DFT results

α-cristobalite SiO2(101) with 4.9 single silanols per nm², O atom (in ClHO2V; bonded to V) of the adsorbed product of the step O-VOCl2* + H2O → O-VOCl(OH)* + HCl (earlier: VOCl3 binds at O-H and loses Cl as HCl), coverage 0.61 per nm² by HSE06 ΔSCF on r2SCAN+rVV10 geometries (remark: its lab check passed, but had no case like this; the product may have lower forms) -> core-level O 1s binding energy (from the vacuum level of the adsorbate-free surface, calibrated to one measured line) 537.33 eV, core-level O 1s binding-energy shift (relative to the substrate's own line) -0.62 eV
bare monoclinic HfO2(-111), surface O atom (bonded to H and 2 Hf; 0.1 Å above the adsorbate-free surface's top heavy atom) beside reacted SiMe3(OH) (split into C3H9OSi (on Hf) and H (on O)), coverage 0.76 per nm² by PBEsol ΔSCF on r2SCAN+rVV10 geometries (remark: its lab check passed, but had no case like this; other products may be lower) -> core-level O 1s binding energy (from the vacuum level of the adsorbate-free surface, calibrated to one measured line) 537.15 eV, core-level O 1s binding-energy shift (relative to the substrate's own line) 1.50 eV